Task: estimate the r²SCAN + Landauer transport result for the asymmetric 48.2° grain boundary (5 -7 1)/(-1 -1 1) (Σ15) in L12 Zr3Al (remark: this method missed its lab check on pure metals' clean boundaries).
Answer: RA product 2.73 fΩ m², mean electron reflectivity seen from the (5 -7 1) grain 58.8 %, mean electron reflectivity seen from the (-1 -1 1) grain 57.2 % and area-normalised Landauer conductance, G/A 0.2122 ×10¹⁵ S/m²